First-principles data

With SevenNet-0 (machine-learned potential), we obtain for tetragonal ScTa2Al4 (I4/mmm, No. 139) a formation energy of -0.3 eV per atom. With HSE06 hybrid DFT, we obtain for monoclinic Ga3Al2Bi3Sb2 (C2, No. 5) a formation energy of -0.1 eV per atom.